{"compound": "Si(100)-(2×1) surface with one OH and one H per dimer (all OH on one side of the dimer row) after substitution of Cl for OH at 2.5 sites/nm²", "system": "recoil ejection of Cl from the surface, Cl knocked outward at 0° to the surface normal, starting 0.16 Å below the highest atom, 1 Cl-Si bond to the substrate, 1.18 nm² supercell at 0 K", "method": "RPBE on r2SCAN geometries", "remark": "the same calculation in r2SCAN missed its lab check on differences between elements' cohesive energies", "frozen-atom removal energy (to take neutral Cl far away with every atom frozen) [eV]": 3.86}